First-principles data

amorphous InGaZnO4 of low density (4.75 g/cm³), O atom (bonded to 1 In and 2 Ga; 2.70 Å from the defect) at an O vacancy (charge 0; the missing O was bonded to 2 Ga and 1 Zn; nearest metals Zn at 1.3 Å, Ga at 1.6 Å, Ga at 1.7 Å, Ga at 3.5 Å and In at 3.8 Å) | HSE06 on r2SCAN geometries (remark: such values missed their lab check; a learned potential made the glass) | ¹⁷O C_Q 5.28 MHz